DFT results

[PET-OMat-S+D3(BJ) (machine-learned potential)] ordered GaSe0.5S0.5, neutral Se monovacancy (VSe) in a sheet, 36-atom supercell, referenced to the pure elements: E_form = 2.3 eV
[MACE-MPA-0 (machine-learned potential)] Mg3Hf3Tl2 [No. 38], neutral antisite Mg on the Tl sublattice (MgTl) (site 1 of 2), 32-atom supercell, referenced to the pure elements: E_form = 0.5 eV
[rSCAN] InAlS3 [No. 161], neutral H at an interstitial site (H_i), 30-atom supercell, referenced to the pure elements (remark: doubtful: it includes the strain energy of another functional's geometry): E_form = 1.7 eV
[LDA] cubic dicalcium germanide, neutral native Ca interstitial (Ca_i), 48-atom supercell, Ge-rich conditions (remark: doubtful: it includes the strain energy of another functional's geometry): E_form = 1.1 eV
[AM05] SrCaAl2O6 [No. 123], neutral O monovacancy (VO) (site 1 of 2), 30-atom supercell, referenced to the pure elements (remark: doubtful: it includes the strain energy of another functional's geometry): E_form = 0.1 eV
[rev-vdW-DF2] MoSeTe [No. 164], neutral F at an interstitial site (F_i), 24-atom supercell, referenced to the pure elements: E_form = -0.7 eV
[LDA] ordered MoSe0.25S1.75 [No. 8], neutral antisite Se on the S sublattice (SeS) (site 2 of 7), 24-atom supercell, referenced to the pure elements (remark: doubtful: it includes the strain energy of another functional's geometry): E_form = 0.7 eV
[LDA] scheelite hafnium germanate, neutral Hf monovacancy (VHf), 24-atom supercell, referenced to the pure elements (remark: doubtful: it includes the strain energy of another functional's geometry): E_form = 16.4 eV
[PBEsol] Pb2SSe [R-3m], neutral Pb vacancy, 28-atom cell, from the pure elements: E_form = 2.3 eV
[r²SCAN] CdZn5Te6 [No. 1], neutral Te monovacancy (VTe) (site 3 of 6), 24-atom supercell, referenced to the pure elements: E_form = 3.4 eV
[r²SCAN+rVV10] Fe3CoPt5Ni3 [No. 10], neutral antisite Pt on the Ni sublattice (PtNi) (next to 1 Co, 4 Fe and 7 Pt), 24-atom supercell, referenced to the pure elements (remark: doubtful: it includes the strain energy of another functional's geometry): E_form = -0.1 eV
[PBE+D3(BJ)] zirconium(IV) sulfide (ZrS2) [No. 164], neutral antisite S on the Zr sublattice (SZr), in-plane strain: -4.5% biaxial, plane: (0001), cell size: 27 atoms, μ_S at the S-rich limit: E_form = 1.1 eV